r2SCAN with semicore states predicts that an O atom (bonded to 2 In and 1 Ga at 1.83 to 2.14 Å) in low-density a-InGaZnO₄ (ρ = 4.75 g/cm³) (quenched sample no. 2, free of defects) (remark: such values missed their lab check; a learned potential made the glass) has a ¹⁷O quadrupolar coupling constant C_Q of 4.90 MHz.